DFT results

- SnGeO4 (I41/amd): HSE mean electron effective mass 0.21 m_e
- CsCl-type TiRu: WC reflectance at 589 nm 59.15 %, refractive index at 589 nm 5.052, extinction coefficient at 589 nm 3.584, refractive index at 193 nm 0.843, extinction coefficient at 193 nm 2.633
- hexagonal Cd1 Mg1 Se3 Zn1 (P6_3mc, No. 186), at a pressure of 6 GPa: GW (G0W0 from HSE06) calculated band gap 2.87 eV
- cubic Ga2 In6 N1 (Fm-3m, No. 225), lattice parameters set to Sc6Ga2N values: GGA-PBEsol bulk modulus 123 GPa
- CuAl (R-3m): LDA (remark: doubtful: it includes the strain energy of another functional's geometry) energy relative to the Cmcm structure 84.21 meV/atom
- hexagonal Ga1 Pd1 Sc1 (P6_3/mmc, No. 194): SevenNet-l3i5 (machine-learned potential) formation energy -0.83 eV/atom
- tetragonal Ag1 In3 Zr4 (P4/mmm, No. 123): optPBE-vdW volume 21.8 Å³/atom
- tetragonal Au4 Cu1 Ga2 Mn1 (P4/mmm, No. 123): rMS-RPBEl (remark: not the ground state) net magnetic moment 0.51 μB/atom
- cubic perovskite RbTaO3, lattice parameters set to KTaO3 values: GGA-PBEsol calculated band gap 2.05 eV
- trigonal C1 Hf10 Si6 (P-31m, No. 162): AM05 (remark: doubtful: it includes the strain energy of another functional's geometry) formation energy -0.90 eV/atom
- B2 CoFe (Pm-3m): WC calculated band gap 0.00 eV; vs observed: CoFe (phase not stated): band gap 0 eV (metallic, no gap)
- LuF3 (P63/m): GGA-PBEsol volume 12.5 Å³/atom